Simulation summary

| Crystal | Symmetry | Functional | Result |
|---|---|---|---|
| CoCO3 | R-3c | r2SCAN+U | occupation n_3d per Co atom 7.2; normalized first moment of the occupied Co 3d projected density of states about the VBM -2.44 eV; occupation n_2p per C atom 1.4; normalized first moment of the occupied C 2p projected density of states about the VBM -6.97 eV; occupation n_2p per O atom 4.8; normalized first moment of the occupied O 2p projected density of states about the VBM -4.19 eV |
| ErNi2B2 | C2/c | DFT (r2SCAN) | volume per atom 11.8 Å³/atom |